r²SCAN+D3(BJ)-ATM gives aluminium tetraoxycarbide [Cmc21, no. 36] (+0.5% biaxial strain in the (001) plane) a strain energy of 0.495 meV atom⁻¹ and a mean in-plane stress σ∥ (positive = tensile) of 1.286 GPa.
DFT-r2SCAN predicts that pyrite-type RuS2 [Pa-3] (at 3 GPa) has a B0 of 198 GPa.
DFT-PBEsol predicts that AgIBr6 [Fm-3m, no. 225] has a ν (Hill average) of 0.366.
DFT-r2SCAN predicts that L12 Ni3Fe [Pm-3m] (-3% uniaxial strain along [110], other dimensions held) has a lowest ω_opt(Γ) (< 0 if imaginary) of 222.6 1/cm.
HSE12s predicts that InZnSc [F-43m, no. 216] (remark: without LO-TO splitting) has a maximum zone-center phonon frequency (no LO-TO splitting) of 223 1/cm.
PBEsol+SOC gives ZnAgAuHf [F-43m, no. 216] a DOS near EF (about ±0.2 eV) of 0.376 states/eV per atom.
PBE0-1/3 predicts that InAl3P4 [P-4m2] has a calculated minimum direct energy gap of 3.394 eV.
rev-vdW-DF2 predicts that AlZnIr2 [P4/mmm, no. 123] has a DOS near EF (about ±0.2 eV) of 0.253 states/eV per atom, a mean Fermi velocity ⟨vF⟩ of 8.653 10⁵ m/s, a Voigt–Reuss–Hill shear modulus of 110.1 GPa, a modulus of elasticity (Hill average) of 283.5 GPa, an elastic modulus C11 of 345.9 GPa and an elastic modulus C12 of 161.4 GPa.
DFT-r2SCAN gives In2PAs [P3m1, no. 156] a calculated minimum direct energy gap of 0.531 eV.
DFT-PBEsol gives HfNa2Rb2Te4 [C222, no. 21] (remark: without LO-TO splitting) a maximum zone-center phonon frequency (no LO-TO splitting) of 220 1/cm.
r²SCAN+rVV10 predicts that Ti2SSe3 [P-1, no. 2] has an E_form of -1.37 eV per atom.
DFT-r2SCAN gives AgCuBeGeTe4 [I-4, no. 82] an E_form of -0.15 eV per atom.
PET-OMat-S (machine-learned potential) gives Rh3Ti2Mg [P4/mmm, no. 123] an E_form of -0.76 eV per atom.
DFT-PBEsol predicts that Tl12Mn [Im-3, no. 204] has an elastic modulus C44 of 7.01 GPa, a largest single-site spin moment (m_max) of 4.209 Bohr magnetons, a ν (Hill average) of 0.401, an aggregate compressional wave velocity VP of 2.012 km/s, an aggregate shear-wave velocity VS of 0.817 km/s and a θD from the mean sound velocity of 91.27 K.
SevenNet-0 (machine-learned potential) gives Zn2CdAl2Se6 [P1] an aggregate shear-wave velocity VS of 1.966 km/s and a θD from the mean sound velocity of 220.3 K.
PET-OMat-S (machine-learned potential) predicts that Zn3Pd3Mg5Y [Imm2, no. 44] has an average volume per atom of 17.9 Å³/atom.